Simulation summary

Task: estimate the r2SCAN result for Ag<sub>3</sub>BiSe<sub>4</sub> [C2/m, #12].
Answer: formation energy from the elements -0.19 eV/atom

Q: What does r2SCAN give for CaMg<sub>2</sub>Bi<sub>2</sub> [P-3m1, #164]?
A: The formation energy from the elements is -0.70 eV/atom.